{"formula": "m-hafnium dioxide", "case": "W_Hf–Al_Hf, charge -2, spin 3/2, about C1 symmetry, nucleus: Hf with 7 O at 1.99 to 2.29 Å, 3.83 Å from the atom with the most spin", "xc": "DD-PBE0 on HSE06 geometries", "remark": "hardly checked against measurements for such a metal; the isotropic part lacks core polarization", "¹⁷⁷Hf Fermi contact hyperfine interaction [MHz]": 5.77, "¹⁷⁷Hf anisotropic hyperfine parameter b (A∥ = a + 2b) [MHz]": -0.36}
{"formula": "copper dialuminide (CuAl2)", "sg": "I4/mcm", "case": "randomly distributed Zr_Al substitutional defects, 18% of Al sites, equivalent to 11.9 per 100 total lattice sites", "xc": "LDA on PBEsol geometries", "remark": "many defects may have changed form on relaxing", "electronic density of states at the Fermi energy, N(E_F) [states/(eV atom)]": 0.42}
{"formula": "α-cristobalite SiO2(101) with 4.9 single Si-OH groups per nm²", "case": "reaction O-InEt2* + O3 → O-InEt(OOOEt)* (oxidant's insertion; following O-H* + InEt3 → O-InEt2* + C2H6; the grafted In is bonded to one O and one OH of the surface), lateral cell area of 1.63 nm²", "xc": "HSE06-D3(BJ)//r²SCAN+rVV10", "remark": "not checked against measurements", "energy change on going from the separated reactants to the product [eV]": -3.11, "reaction energy ΔE, separated reactants → product, at the most favorable site found [eV]": -3.31}
{"formula": "Pca21-phase ZrO2 with magnesium on 3.12% of its cation sites, 1.56% of its O sites vacant to compensate and a further 1.56% vacant without compensation", "case": "zero stress, single Zr31MgO62 SQS, homogeneous polarization switching via the tetragonal phase", "xc": "r²SCAN+rVV10", "remark": "this method missed its lab check; real films switch at far lower fields", "E_c,int from the path's maximum slope, forward direction [MV/cm]": 8.6, "homogeneous-switching coercive field from the path's steepest slope, backward [MV/cm]": 6.9}
{"formula": "CH3 adsorbed on Mo(110) precovered with 2.9 (CH3)3CN per nm²", "case": "1.75 nm² cell", "xc": "optB88-vdW//rev-vdW-DF2", "remark": "the same calculation in rev-vdW-DF2 missed its lab check on clean surfaces", "adsorption energy E_ads (negative = bound) [eV]": -2.47}
{"formula": "reaction Co(CH3C(O)CC(CH3)O)(acac)2* → Co(acac)2* + CH3C(O)CC(CH3)O* on Co/Si-terminated CoSi2(110)", "case": "acac: acetylacetonate", "xc": "RPBE//rev-vdW-DF2", "remark": "this method puts whole depositions too far uphill; the surface itself rearranges", "energy of reaction with all species adsorbed separately [eV]": -0.87}
{"formula": "NH2 adsorbed on ethylbenzene-precovered Ru(10-15) (1.8 PhEt/nm²)", "case": "1.69 nm² cell, PhEt: ethylbenzene", "xc": "rev-vdW-DF2", "net atoms-in-molecules (AIM) charge of the adsorbate [e]": -0.38, "work-function difference between the surface with and without the adsorbate [eV]": -0.11, "top harmonic vibrational frequency of the adsorbed species [cm⁻¹]": 3422}
{"formula": "F/Si(111) (1 ML, one F on each top Si)", "case": "N atom (bonded to 2 C, and to Si of the surface) of intact adsorbed pyridine, 0.87 nm⁻² coverage", "xc": "r²SCAN on r²SCAN+rVV10 geometries", "remark": "an idealized termination", "Bader atomic charge q(N) in the electronic ground state [e]": -1.51, "net Bader charge of the core-ionized nitrogen atom, core-hole charge included [e]": -1.31, "number of electrons gained by the adsorbate on core-hole formation from Bader analysis, which overestimates the charge transfer": 0.19}
{"formula": "rutile germanium oxide", "sg": "P42/mnm", "case": "Pd diffusing interstitially, path: the lowest for long-range travel along one line, charge +2", "xc": "r²SCAN", "remark": "not checked against measurements", "diffusion barrier at -1.5% volume change under isotropic (hydrostatic) strain [eV]": 0.912, "diffusion barrier at +1.5% volume change under isotropic (hydrostatic) strain [eV]": 0.898, "migration energy at -2% biaxial strain in the (001) plane [eV]": 0.940, "migration energy at +2% biaxial strain in the (001) plane [eV]": 0.796, "activation energy for migration in the most favorable orientation, uniaxially stressed along [100] to -1% strain [eV]": 0.972, "activation energy for migration in the most favorable orientation, uniaxially stressed along [100] to +1% strain [eV]": 0.951}
{"formula": "a-In–Ga–Zn–O with cation ratio In:Ga:Zn = 3:1:1", "case": "O atom (neighbours In at 2.14 Å (which has 4 O), In at 2.21 Å (3 O), In at 2.23 Å (5 O), In at 2.28 Å (6 O); 3.11 Å from the defect) at an O vacancy with one H 2.2 Å away (charge 0; as H on metal; the missing O was bonded to 2 In and 1 Ga; the metals nearest to the vacant site are In at 1.7 Å, Ga at 1.9 Å, In at 2.9 Å, Zn at 3.2 Å and In at 3.4 Å)", "xc": "HSE06 on r²SCAN geometries", "remark": "not checked against measurements; a learned potential made the glass; it may ionize in a larger cell; this form is never the stable one in HSE06", "A_iso(¹⁷O) [MHz]": -47.2, "principal ¹⁷O hyperfine coupling constant of smallest magnitude [MHz]": -42.4, "principal value of A(¹⁷O) with the second-largest magnitude [MHz]": -42.6, "principal ¹⁷O hyperfine coupling constant of largest magnitude [MHz]": -56.5}
{"formula": "Mg-Mo codoped zincblende GaN with 12.5% and 4.17% of the cations replaced, respectively", "case": "σ = 0, single SQS configuration, Ga40Mg6Mo2N48", "xc": "r²SCAN+rVV10", "V/N_cation [Å3]": 23.23}
{"formula": "W at the Σ9 (221)[1-10] symmetric tilt grain boundary in fcc Ir", "case": "substituting for Ir, 4.51 solute atoms per nm²", "xc": "PBEsol + spin-orbit coupling + Landauer transport", "remark": "the same calculation in r2SCAN missed its lab check on pure metals' clean boundaries; may not be converged", "impurity-induced excess boundary resistance (resistance × area) [fΩ m²]": 0.252, "area-normalized resistance [fΩ m²]": 0.924, "average probability of electron reflection [%]": 63.4, "ballistic Landauer conductance per unit area [×10¹⁵ S/m²]": 0.6859}
{"formula": "a-In–Ga–Zn–O with cation ratio In:Ga:Zn = 1:3:2", "case": "O atom (of a hydroxyl; neighbours Zn at 2.00 Å (which has 5 O), In at 2.26 Å (4 O); H at 0.965 Å; 0.97 Å from the defect) at interstitial H (charge -1; as a hydroxyl; nearest metals Ga at 2.4 Å, Zn at 2.4 Å, In at 2.7 Å, Ga at 3.0 Å and Ga at 3.0 Å)", "xc": "LAK ΔSCF on r²SCAN geometries", "remark": "a learned potential made the glass; metals trap two of the electrons, and in HSE06 such forms are almost never as stable as charge +1; without the cell's charged background, about 0.2 eV higher per unit of positive charge", "ΔBE(O 1s) relative to the O mean in the defect-free film [eV]": 0.75}
{"formula": "Mo(110)/wz-Al0.67Sc0.33N(0001)/Mo(110) heterostructure under short-circuit conditions", "case": "8 cation planes thick, ordered alloy with zigzag chains of the rarer cation, bcc Mo strained to fit the film, single domain, with Si in place of all the outermost cations at its top interface, polarized away from the top interface, planes counted from the interface that the polarization points away from", "xc": "r²SCAN+rVV10", "remark": "not checked against measurements; an interface reacted", "average Bader charge of the cations in cation plane 7 [e]": 2.22, "average Bader charge of the cations in cation plane 8 [e]": 2.04}
{"formula": "hydrolytic cleavage of the silicon–oxygen bond of the SiO2 model compound SiF3-OSiH3 by H2O in an aqueous medium", "case": "no additional explicit waters, 1 M etchant, associative pathway", "xc": "DLPNO-CCSD(T)/CBS//B3LYP-D4 plus ωB97M-V/SMD solvation", "remark": "this method missed its lab check", "reactant-complex free energy at 25 °C, referenced to the free reactants [kJ/mol]": 14.6, "Gibbs free energy of the first transition state (Si-O bond formation) relative to the separated reactants at 25 °C [kJ/mol]": 29.1, "Gibbs energy change from the separated reactants to the first intermediate (adduct) at 25 °C [kJ/mol]": 26.1, "Gibbs free energy of the second transition state (H transfer) relative to the separated reactants at 25 °C [kJ/mol]": 124.2, "ΔG(IM2) relative to isolated reactants (adduct, T = 25 °C) [kJ/mol]": 45.6, "G_rel of the 3rd TS (Si-O bond-breaking step, T = 25 °C, zero at isolated reactants) [kJ/mol]": 45.8}
{"formula": "cubic yttrium(III) oxide", "sg": "Ia-3", "case": "Ge_Y, 6-fold O-coordinated Y site, mean distance 2.28 Å, total magnetic moment 1 μB for q = -2 and 0 μB for q = -3", "xc": "HSE", "remark": "such values missed their lab check", "relaxation energy in charge state -2, from the equilibrium geometry of charge state -3 [eV]": 0.92, "S (q = -2, from the q = -3 geometry)": 22, "effective phonon frequency ħΩ for charge state -2 in the -2/-3 configuration coordinate diagram [meV]": 34, "relaxation energy in charge state -3, from the equilibrium geometry of charge state -2 [eV]": 0.90, "S (q = -3, from the q = -2 geometry)": 22, "effective phonon frequency ħΩ for charge state -3 in the -2/-3 configuration coordinate diagram [meV]": 34}
{"formula": "F-for-N substitution at the (21-30) 180° domain wall of wurtzite-structure GaN", "case": "IDB* with kinks 2.5 u.c. apart, migration step = shift of the existing kinks, q = +2, A_wall = 87 Å² per defect", "xc": "LDA on r²SCAN+rVV10 geometries", "remark": "not checked against measurements; uncorrected for its images' field, which can attract the wall", "activation energy for the domain wall to step through the defect (easier direction) [eV]": 0.685, "barrier to the wall stepping through the defect in the less favorable direction [eV]": 0.691, "highest overall energy barrier for domain-wall motion past the defect in the easier direction [eV]": 1.503, "overall migration barrier of the domain wall past the defect in the harder direction [eV]": 1.586}
{"formula": "the gas-phase reaction Hf(CH3)2Cp2 + Si(CH3)(OSiH3)3 → Hf(CH3)3Cp + Si(OSiH3)3(cyclo[CHCHCHCHCH])", "case": "second reactant: a molecular model of a methyl; surface modeled: a low-k organosilicate", "xc": "PW6B95-D3(BJ)//ωB97X-D3(BJ)", "remark": "not checked against measurements; DFT didn't confirm the whole path; part of the path wasn't followed, so the barrier may be higher", "relative enthalpy ΔH of the singlet TS at 298 K (separated reactants as zero) [kJ/mol]": 252.2}
{"formula": "Si0.5Ge0.5(100)-(2×1), with one H on each dimer atom", "case": "etch step (*GeH)(*Si)2Si(OH) + H2O(g) → (*GeH)(*Si)Si(OH)2 + *SiH (H2O breaking the Si-Si back bond), at the Si that starts bonded to O at 1.66, Si at 2.35, Si at 2.36 and Ge at 2.47 Å, whose 2.36 Å bond breaks, 1.22 nm² cell", "xc": "transition-state theory on rev-vdW-DF2//r²SCAN+rVV10", "remark": "r2SCAN+rVV10 missed its lab check on barriers; one random arrangement of the alloy", "base-10 logarithm of the reaction rate in s⁻¹ per unoccupied site, starting from the gaseous reactant at 1 Torr and 25 °C": -15.8, "base-10 logarithm of the reaction rate in s⁻¹ per unoccupied site, starting from the gaseous reactant at 1 Torr and 250 °C": -8.3, "base-10 logarithm of the reaction rate in s⁻¹ per unoccupied site, starting from the gaseous reactant at 1 Torr and 600 °C": -4.1, "log₁₀[k(25 °C)/s⁻¹] for reaction from the adsorbed complex": -13.2, "log₁₀[k(250 °C)/s⁻¹] for reaction from the adsorbed complex": -2.8, "log₁₀[k(600 °C)/s⁻¹] for reaction from the adsorbed complex": 2.8}
{"formula": "adsorbed CH3C(CH3)O on Pt(111)", "xc": "optB88-vdW//rev-vdW-DF2", "remark": "the same calculation in rev-vdW-DF2 missed its lab check on binding energies", "adsorption Gibbs free energy ΔG_ads(T, p) at T = 200 °C and p = 10 Pa, harmonic approximation [eV]": 0.53, "adsorption Gibbs free energy ΔG_ads(T, p) at T = 300 °C and p = 10 Pa, harmonic approximation [eV]": 0.78, "adsorption Gibbs free energy ΔG_ads(T, p) at T = 400 °C and p = 10 Pa, harmonic approximation [eV]": 1.03}
{"formula": "gaseous AlMe2(NMe3)", "case": "name: dimethyl(trimethylamine)aluminium", "xc": "binary-encounter-Bethe (BEB) theory on G0W0 levels//ωB97X-D3(BJ)", "remark": "not checked against measurements", "k_iz (Maxwellian, T_e = 2 eV) [m³/s]": 2e-15, "k_iz (Maxwellian, T_e = 3 eV) [m³/s]": 9.2e-15, "k_iz (Maxwellian, T_e = 5 eV) [m³/s]": 4.1e-14, "k_iz (Maxwellian, T_e = 10 eV) [m³/s]": 1.8e-13}
{"formula": "monoclinic zirconium oxide", "case": "N_O–Al_Zr, charge +2, at a 3-fold site of O, C1 symmetry, atom: the defect's Al, with 4 O and 1 N as neighbours", "xc": "r²SCAN", "highest single-atom vibrational wavenumber with all other atoms frozen [cm⁻¹]": 516, "Einstein-oscillator wavenumber ν̃_E for one atom vibrating along its second-stiffest axis in an otherwise rigid lattice [cm⁻¹]": 456, "single-atom vibrational frequency in the softest direction with all other atoms frozen [cm⁻¹]": 408}
{"formula": "amorphous InGaO_x (In/Ga = 1/1)", "case": "O atom (bonded to 2 In and 1 Ga; 3.80 Å from the defect) at an O vacancy holding one H (charge +1; as H on metal; the missing O was bonded to 3 Ga; nearest metals Ga at 1.7 Å, Ga at 2.0 Å, Ga at 2.3 Å, Ga at 3.3 Å and In at 3.5 Å)", "xc": "LAK on r²SCAN geometries", "remark": "such values missed their lab check; a learned potential made the glass", "¹⁷O NMR quadrupolar coupling parameter C_Q [MHz]": 4.60}
{"formula": "Zr substituting for Al at the Σ5 (310)[001] symmetric tilt grain boundary in CsCl-type RhAl", "case": "substituting on the most compressed Al site, one solute atom per 0.84 nm²", "xc": "r²SCAN", "remark": "not checked against measurements", "energy change on moving the solute from a substitutional site in bulk RhAl to the segregation site [eV]": -0.43}